Calculated properties

- Y3Au3Bi4 (I-43d, No. 220), Mg_{Y} defect: HSE06 E(0/−1) - E_VBM 0.00 eV, E_CBM - E(0/−1) 0.74 eV
- LaZn13 (Fm-3c, No. 226), paired La-on-Zn and Zn-on-La antisites, charge: 0: r2SCAN (remark: ends as another defect, in which an exchanged atom lies far from the site that it was given) E_f (close antisite pair) 2.58 eV